crystal & space group & system & theory & remark & result \\
\hline
Nb4B & P4_2/mnm, No. 136 & - & DFT (r2SCAN) & - & magnetic moment 0.00 Bohr magnetons per atom \\
inverse Heusler V2FeAl & - & double counting: fixed, bands: r2scan, kelvin: 600 & r²SCAN+DMFT at 600 K with a fixed double counting & - & magnetic-ion contribution to the states at the poorer edge of the DMFT gap (0 if there is no gap or a wide band sets it) 0.00 % \\
Fe3GaO6 & R-3, No. 148 & - & r²SCAN+U & - & magnetic moment 0.00 Bohr magnetons per atom \\
LiAlB4C4 & P21/c & - & diffusion Monte Carlo on cohesion (with LDA's fixed nodes) & - & diffusion Monte Carlo cohesive energy 6.13 eV per atom \\
Hg2TeI2 & I-42d & (100) surface & r²SCAN+rVV10 & - & surface formation energy 0.12 J/m^2 \\
LaSbSe & C2/m, No. 12 & - & r²SCAN+rVV10 & - & formation energy per atom -1.77 eV per atom \\
Sr5GeAs2 & P-1, No. 2 & - & DFT (r2SCAN) & - & formation energy per atom -1.08 eV per atom \\
BaNiC & P-3m1, No. 164 & - & DFT (r2SCAN) & the magnetic order is undecided & largest local moment 0.90 μB; magnetization 0.03 T; absolute spin polarisation at the Fermi level 28 % \\